ωB97M(2)//PBE0-D3(BJ) predicts that the gas-phase reaction Pd(MeCp)(allyl) → Pd(allyl) + MeCp (remark: not checked against measurements) has a bond dissociation enthalpy at 298 K of 340.7 kJ/mol.